Simulation summary

DFT (r2SCAN) gives monoclinic SnHgAgCuSe₂Te₂ in C2 an average nearest-neighbor distance around Ag (CN = 4) of 2.716 Å and an average nearest-neighbor distance around Cu (CN = 4) of 2.489 Å. DFT (r2SCAN) predicts that Zr4Co4ZnAg in C2/m has an average nearest-neighbor distance around Ag (CN = 4) of 2.612 Å and an average nearest-neighbor distance around Zn (CN = 4) of 2.488 Å. DFT (r2SCAN) predicts that Pd3AgAu2O6 in P2/m has an average nearest-neighbor distance around Ag (CN = 4) of 2.284 Å and an average nearest-neighbor distance around Au (CN = 4) of 2.101 Å. DFT (r2SCAN) gives Ag2HgGeSSe3 in Cm an average nearest-neighbor distance around Ag (CN = 4) of 2.616 Å. r²SCAN+D3(BJ) predicts that monoclinic AgSe₂O₅ in C2/c has an average nearest-neighbor distance around Ag (CN = 4) of 2.135 Å. hybrid DFT (HSE06) predicts that monoclinic AlAgSeTe in Cc has an average nearest-neighbor distance around Ag (CN = 4) of 2.746 Å.